Simulation summary

## orthorhombic Cs1 F5 Pd2 (space group #74)
r2SCAN shifted to the HSE06 gap results
theoretical onset above band gap: 0.14 eV
onset of direct absorption at 10 per μm: 3.80 eV
direct absorption at 589 nm: 0.00 per μm
efficiency of an ideal solar cell 0.5 μm thick by direct absorption: 7.0 %